DFT results

Formula & System & Method & Magnetic moment [μB/atom] \\
\hline
Fe3CoNi & (11-20) film, about 7 Å thick, with Al for the outermost Fe & DFT (PBEsol) & 1.24 \\